Computed values

Calculations on tetragonal spinel LiZnNbO4 with derived from HSE06, and from the study of self-trapping (r2SCAN, with the carrier's self-interaction removed), with any spin-orbit correction yield a calculated bandgap with any SOC correction, minus the depth of the electron polaron level of 3.51 eV.
Calculations on tetragonal Li2TiF6 (space group P42/mnm) with derived from HSE06, and from the study of self-trapping (r2SCAN, with the carrier's self-interaction removed), with any spin-orbit correction yield a calculated bandgap with any SOC correction, minus the depth of the electron polaron level of 3.94 eV.